1. W self-diffusion along the Σ3 (111)[1-10] symmetric tilt grain boundary in bcc W: PBEsol (remark: the same calculation in r2SCAN missed its lab check) tungsten vacancy formation energy 1.61 eV, W self-interstitial atom formation energy 1.13 eV
2. gas-phase reaction Sn(NEt2)2 → SnH(NEt2) + EtN=CHMe: ωB97M(2)//PBE0-D3(BJ) (remark: not checked against measurements) reaction enthalpy change, ΔH_rxn (298 K) 105.1 kJ/mol